First-principles data

Task: estimate the HSE06 on r²SCAN+rVV10 geometries result for a freestanding Hf0.5Zr0.5O2 membrane with (-111) faces and 2 cation layers, derived from the monoclinic P21/c polymorph (Hf and Zr in alternate planes, with 4 × (O replaced by 2 F) on each face per 44 Å² cell) (remark: not checked against measurements; it may have no barrier to the lower form; only metastable).
Answer: surface energy (mean of both faces, relative to the crystal and free HF and H2O at 0 K) -0.83 J/m², energy relative to the bulk monoclinic (P21/c) phase and free HF and H2O at 0 K -568.5 meV per cation, energy change from the bare film (per O replaced by 2 F, taking up HF and giving off H2O, negative if favorable) -1.290 eV, magnitude of the difference between its faces' vacuum levels 0.58 eV and change in ionisation energy from the bare film (from the bulk band edge, mean of both faces) 3.11 eV

Q: What does HSE06 on r²SCAN+rVV10 geometries give for a free-standing (101) film of 8 cation layers cut from polar orthorhombic (Pca21) ZrO2 (polar axis c, in-plane lattice relaxed, with areas as cut, with 1 × (OH⁻ added on the positive face and H⁺ added on the negative face) per 37 Å² cell) (remark: not checked against measurements)?
A: The surface energy (mean of both faces, relative to the crystal and free H2O at 0 K) is 1.07 J/m², the energy relative to the bulk monoclinic (P21/c) phase and free H2O at 0 K is 371.9 meV per cation and the energy of the crystal that it was cut from relative to the bulk monoclinic (P21/c) phase is 62.7 meV per cation.

Task: estimate the PBEsol on r²SCAN+rVV10 geometries result for an unsupported 8-cation-layer (110) slab cleaved from ferroelectric o-HfO2 (Pca21) (polar axis c, with 3 H2O taken up on each face per 36 Å² cell) (remark: the same calculation in r2SCAN+rVV10 missed its lab check).
Answer: surface energy (mean of both faces, relative to the crystal and free H2O at 0 K) -0.42 J/m² and energy change from the bare film (per H2O taken up, negative if favorable) -1.600 eV

Task: estimate the LDA on r²SCAN+rVV10 geometries result for an unsupported 6-cation-layer slab model of the brookite TiO2 (001) surface (indexed on a 9.2 × 5.4 × 5.1 Å cell, with 2 × (O added as a peroxide) on each face per 50 Å² cell) (remark: not checked against measurements).
Answer: surface energy (mean of both faces, relative to the crystal and free O2 at 0 K) 1.33 J/m², energy change from the bare film (per O added as a peroxide, taking up O2, negative if favorable) 0.011 eV and magnitude of the difference between its faces' vacuum levels 0.07 eV

Task: estimate the one-shot HSE06 on r²SCAN+rVV10 orbitals and geometries result for a free-standing wurtzite (P6_3mc) ZnO(11-20) slab with 10 cation layers (with 1 HCl taken up on each face per 29 Å² cell) (remark: not checked against measurements).
Answer: surface energy (mean of both faces, relative to the crystal and free HCl at 0 K) 0.07 J/m², energy relative to the bulk wurtzite (P63mc) phase and free HCl at 0 K 13.5 meV per cation and energy change from the bare film (per HCl taken up, negative if favorable) -1.753 eV

Task: estimate the PBEsol result for the (243) face of cubic copper (Cu) in Fm-3m (unreconstructed, vicinal to (111)) (remark: not checked against measurements).
Answer: surface energy 1.84 J/m²
In experiments on Cu (Fm-3m), the mean surface energy is 1.72 J/m² (polycrystal).

Q: What does optB88-vdW//rev-vdW-DF2 give for the (101) face of orthorhombic iridium monosilicide (IrSi) in Pnma (outer planes as cut: Ir2/Si/Si/Si at depths of 0.0/0.2/0.7/1.7 Å, axes: 5.6 × 3.3 × 6.3 Å) (remark: not checked against measurements)?
A: The surface energy is 2.26 J/m².

Q: What does one-shot HSE06 on r²SCAN+rVV10 orbitals and geometries give for a free-standing (11-20) film of 3 cation layers cut from α (corundum, R-3c) Ga2O3 (indexed on a 5.0 × 5.0 × 13.4 Å cell, bare) (remark: not checked against measurements; it may have no barrier to the lower form; only metastable)?
A: The surface energy (mean of both faces) is 1.50 J/m² and the energy relative to the bulk β (C2/m) phase is 677.6 meV per cation.

Q: What does rev-vdW-DF2 give for the (110) face of cubic platinum dialuminide (PtAl2) in Fm-3m (remark: not checked against measurements)?
A: The surface energy is 1.49 J/m².

Task: estimate the PBEsol on r²SCAN+rVV10 geometries result for a free-standing wurtzite (P6_3mc) GaN(10-10) slab with 6 cation layers (in-plane lattice relaxed, with areas as cut, bare) (remark: not checked against measurements).
Answer: surface energy (mean of both faces) 1.77 J/m², energy relative to the bulk wurtzite (P63mc) phase 303.7 meV per cation and magnitude of the difference between its faces' vacuum levels 0.00 eV

Q: What does LDA on rescaled PBEsol geometries give for the (501) face of cubic nickel monoaluminide (NiAl) in Pm-3m (unreconstructed, vicinal to Al-ended (100), lowest-energy edge termination in PBEsol at midway chemical potentials, whose least coordinated atom is Al with 8 neighbours, with 0.5 fewer Al atoms per period than the crystal and its terraces would have) (remark: not checked against measurements)?
A: The surface energy (chemical potentials midway between the pure elements' limits) is 2.20 J/m².

Q: What does rev-vdW-DF2 give for the (001) face of orthorhombic dinickel silicide (Ni2Si) in Pnma (outer planes as cut: Ni/Si/Ni/Ni at depths of 0.0/0.4/1.0/1.7 Å, axes: 5.0 × 3.7 × 7.0 Å) (remark: not checked against measurements)?
A: The surface energy is 2.26 J/m².

Q: What does r²SCAN+rVV10 on rescaled PBEsol geometries give for the (2 -1 1) face of cubic ruthenium aluminide (RuAl) in Pm-3m (unreconstructed, vicinal to Al-ended (100), third lowest-energy edge termination in PBEsol at midway chemical potentials, whose least coordinated atom is Ru with 8 neighbours, with 1 fewer Al atom per period than the crystal and its terraces would have) (remark: not checked against measurements; run without spin, though a magnetic state lies lower)?
A: The surface energy (chemical potentials midway between the pure elements' limits) is 3.04 J/m².